Simulation summary

Task: estimate the SOGGA result for Pb_Si (site 5 of 5) in triclinic ordered Sn1.5Si2.5GeC3 (P1, triclinic) (1 in 10) (remark: doubtful: the cells may differ in a second way, such as a distortion that only some of them made, so their differences needn't come from the stated change).
Answer: density of states within about 0.4 eV of the Fermi level 0.119 states/eV per atom

Task: estimate the MACE-MPA-0 (machine-learned potential) result for vanadium incorporated on the molybdenum sublattice in hexagonal MoAl5 (P6322, hexagonal) (1 in 6).
Answer: substitution energy 0.6 eV

Q: What does r2SCAN+rVV10 give for the (110) surface of monoclinic Ni3Bi2Te2 (C2/m, monoclinic) (11.3 Å film)?
A: The work function is 4.5 eV.

Q: What does MACE-MPA-0 (machine-learned potential) give for the (11-20) surface of rhombohedral CsCO3 (R-3c, rhombohedral) (11.9 Å film)?
A: The surface energy is 0.2 J/m².

Q: What does r2SCAN give for Ge_Ga (next to 1 Ga, 5 Hf and 3 Zn) in monoclinic Hf3ZnGa3 (C2/m, monoclinic) (1 in 18)?
A: The density of states within about 0.4 eV of the Fermi level is 0.444 states/eV per atom.

Task: estimate the HSE06 result for the (001) surface of ScBiO3 (Pnma) (11.1 Å film).
Answer: theoretical smallest direct gap 3.486 eV

Q: What does PBEsol give for the (001) surface of monoclinic V3WCr (C2/m, monoclinic) (17.5 Å film)?
A: The density of states within about 0.2 eV of the Fermi level is 1.001 states/eV per atom.

Task: estimate the HSE06 result for neutral N_i in trigonal RuGa2Al6 (P31m, trigonal) (27-atom cell).
Answer: density of states within about 0.4 eV of the Fermi level 0.228 states/eV per atom